At the GGA-PBEsol level, the band of the umbrella of CH3 bonded to Si (one mode per cell) at the reacting site after the step SiH3CH3(g) → SiH2CH3* + H* (at an adatom and the nearest rest atom (bare Si and bare Si)) on clean Si(111)-2×2 with adatoms (cell covering 1.5 square nanometres) (remark: not checked against measurements; the product may have lower forms) shows a per-cell infrared absorption intensity for light polarized normal to the surface of 1.3 km/mol. At the GGA-PBEsol level, the band of the antisymmetric deformation of CH3 bonded to N (mixed with the antisymmetric deformation of CH3 bonded to C; scissor of CH2 bonded to C and N; 6 modes per cell) at the reacting site after the step O-H* + Hf(NEtMe)4 → O-Hf(NEtMe)3* + HNEtMe on Ge(100)-2×1 saturated with one OH and one H per dimer (OH groups aligned on one side of the row) (cell covering 1.3 square nanometres) (remark: not checked against measurements; the product may have lower forms; rough, from few k-points) shows an absolute IR intensity A per cell (E ∥ surface, both directions summed) of 24 km/mol. According to GGA-PBEsol, the band of the bend of OH bonded to two Hf (the lower in wavenumber of 2 such; 3 modes per cell) at the reacting site before the step O-H* + HfI4 → O-HfI3* + HI on hydroxylated m-HfO₂(1̄11) (2.3 terminal OH and 2.3 μ-OH per nm²) (cell covering 1.3 square nanometres) (remark: not checked against measurements; rough, from few k-points) has an absolute IR intensity A per cell (E ∥ surface, both directions summed) of 470 km/mol. According to GGA-PBEsol, the band of the symmetric Si-C stretch of CH3 bonded to Si (mixed with the wag of NH2 bonded to Al; one mode per cell) at the reacting site after the step N-H* + SiMe3(NMe2) → N-SiMe3* + HNMe2 on NH₂/H-terminated AlN(101̄0) (one NH₂ on each surface Al, one H on each surface N) (cell covering 0.9 square nanometres) (remark: not checked against measurements; the product may have lower forms; less sure, as it couples to atoms that were held) has a per-cell infrared absorption intensity for light polarized normal to the surface of 0.4 km/mol. According to GGA-PBEsol, the band of the rock of CH3 bonded to Si (mixed with the antisymmetric Si-C stretch of CH3 bonded to Si; the 2nd highest in wavenumber of 3 such; 2 modes per cell) at the reacting site after the step O-H* + SiMe3Cl → O-SiMe3* + HCl on amorphous SiO₂ surface carrying 4.1 × 10¹⁴ OH/cm² (cell covering 1.5 square nanometres) (remark: not checked against measurements; one small patch, and a learned potential made the glass; the product may have lower forms) has a per-cell infrared absorption intensity for light polarized normal to the surface of 8.6 km/mol. At the GGA-PBEsol level, the band of the Hf-O stretch of O bonded to C and Hf (one mode per cell) at the reacting site after the step O-H* + Hf(MeCp)2Me(OMe) → O-Hf(MeCp)2(OMe)* + CH4 on hydroxylated α-Al2O3(0001), with 15.3 bridging OH per nm² (1.4 nm² cell) (remark: not checked against measurements; the product may have lower forms; less sure, as it couples to atoms that were held) shows a per-cell infrared absorption intensity for light polarized normal to the surface of 0.0 km/mol. At the rev-vdW-DF2 level, the band of the rock of CH3 bonded to N (the 3rd highest in wavenumber of 4 such; one mode per cell) at the reacting site after the step N-H* + SiMe3(NMe2) → N-SiMe2(NMe2)* + CH4 on β-Si₃N₄(0001) functionalized with NH₂ at 6.0/nm² and NH at 6.0/nm² (cell covering 1.5 square nanometres) (remark: not checked against measurements; the product may have lower forms) shows a per-cell infrared absorption intensity for light polarized normal to the surface of 0.0 km/mol.